DFT-r2SCAN predicts that H4MnO2Cl2 in No. 12 (remark: not the ground state) has a mean Cl–neighbor distance (2 nearest neighbors) of 2.212 Å.
DFT-r2SCAN gives Cs2PbCdBrCl5 in Pmmm a mean Cl–neighbor distance (2 nearest neighbors) of 2.750 Å.
PBE+D3(BJ) predicts that Be2Br3Cl in No. 8 has a mean Cl–neighbor distance (2 nearest neighbors) of 2.025 Å and a mean Br–neighbor distance (2 nearest neighbors) of 2.189 Å.
DFT-PBE predicts that Au4N3BrCl2 in No. 5 has a mean Cl–neighbor distance (2 nearest neighbors) of 2.463 Å and a mean Br–neighbor distance (2 nearest neighbors) of 2.626 Å.
DFT-r2SCAN gives Al2Cl3F3 in No. 69 a mean Cl–neighbor distance (2 nearest neighbors) of 2.315 Å.
r²SCAN+D3(BJ) gives Be2BrCl3 in No. 8 a mean Cl–neighbor distance (2 nearest neighbors) of 2.026 Å.
DFT-PBEsol gives K2H4O2BrCl5 in No. 1 a mean Cl–neighbor distance (2 nearest neighbors) of 2.249 Å.
DFT-PBEsol gives In4N3Cl3 in Cm a mean Cl–neighbor distance (2 nearest neighbors) of 2.659 Å.